Computed values

[r2SCAN + transition-state theory with r2SCAN vibrations] TiSi (Pnma), 0.2 at.% excess Si (remark: this method missed its lab check on diffusion in compounds; leaves out a mechanism that could be faster; a lower path may exist): Arrhenius activation energy of the c-axis mass-transport diffusion coefficient of Ti (not the tracer coefficient) at 300 °C = 2.93 eV, base-10 logarithm of the net-transport diffusion coefficient of titanium along [001], as distinct from its tracer value, in cm²/s at 100 °C = -44.3, base-10 logarithm of the net-transport diffusion coefficient of titanium along [001], as distinct from its tracer value, in cm²/s at 300 °C = -30.5, base-10 logarithm of the net-transport diffusion coefficient of titanium along [001], as distinct from its tracer value, in cm²/s at 400 °C = -26.7, Arrhenius pre-exponential term for net Ti transport diffusivity along [001], not tracer diffusivity = 2e-05 cm²/s, activation volume ΔV* of the net-transport diffusion coefficient of Ti along c (not the tracer coefficient) = 1.46 atomic volumes
[PBEsol + transition-state theory with r2SCAN vibrations] TiSi₂ (No. 63), stoichiometric crystal (remark: the same calculation in r2SCAN missed its lab check on diffusion in compounds; leaves out a mechanism that could be faster; a lower path may exist): diffusion activation energy Q of Ti along [100] for net transport, not tracer diffusion, at 300 °C = 4.37 eV, log₁₀ of the a-axis Ti diffusivity for net mass transport (not the tracer diffusivity) in cm²/s at 100 °C = -58.4, log₁₀ of the a-axis Ti diffusivity for net mass transport (not the tracer diffusivity) in cm²/s at 300 °C = -37.8, log₁₀ of the a-axis Ti diffusivity for net mass transport (not the tracer diffusivity) in cm²/s at 400 °C = -32.1
[r2SCAN + transition-state theory with r2SCAN vibrations] Al2Ti (Cmmm), 0.2 at.% excess Ti, with the a axis shorter than b (remark: this method missed its lab check on diffusion in compounds; uses lower magnetic states in which it wasn't relaxed; a lower path may exist): diffusion activation energy Q of Ti along [100] for net transport, not tracer diffusion, at 300 °C = 2.58 eV, log₁₀ of the a-axis Ti diffusivity for net mass transport (not the tracer diffusivity) in cm²/s at 100 °C = -39.1, log₁₀ of the a-axis Ti diffusivity for net mass transport (not the tracer diffusivity) in cm²/s at 300 °C = -26.9, log₁₀ of the a-axis Ti diffusivity for net mass transport (not the tracer diffusivity) in cm²/s at 400 °C = -23.6, pre-exponential term D0 of Ti diffusion along [100] (net transport, not tracer) = 5e-05 cm²/s, Va of D_Ti parallel to the a-axis (net-transport diffusivity, not tracer) = 0.85 atomic volumes
[RPBE + transition-state theory with r2SCAN vibrations] Ti5Si3 (P63/mcm), 0.2 at.% excess Ti (remark: the same calculation in r2SCAN missed its lab check on diffusion in compounds; a lower path may exist): Arrhenius activation energy of the basal-plane mass-transport diffusion coefficient of Ti (not the tracer coefficient) at 300 °C = 4.00 eV, log10[D_Ti (cm² s⁻¹)] for net mass transport, not tracer diffusion, at 100 °C, ⊥ c = -57.4, log10[D_Ti (cm² s⁻¹)] for net mass transport, not tracer diffusion, at 300 °C, ⊥ c = -38.6, log10[D_Ti (cm² s⁻¹)] for net mass transport, not tracer diffusion, at 400 °C, ⊥ c = -33.3